Calculated properties

At the SevenNet-l3i5 (machine-learned potential) level, CoAl (P2₁3, no. 198) ([001] axis strained uniaxially by -1%) shows a volume of 12.3 Å³ per atom.
At the DFT (PBEsol) level, TiSi (P4/nmm) shows a volume of 14.8 Å³ per atom.
At the optB88-vdW level, TaMo (Cmmm, no. 65) (-0.8% biaxial strain parallel to (001)) shows a volume of 16.7 Å³ per atom.
According to DFT (PBE), BaSrGa₄ (Pmmm, no. 47) has a volume of 28.0 Å³ per atom.